First-principles data

formula	space group	method	permittivity at 633 nm (ε1)	permittivity at 633 nm (ε2)
La5Pd	Cmmm	r2SCAN	-13	21
CeY3Ru3	R3m	r2SCAN	4.4	24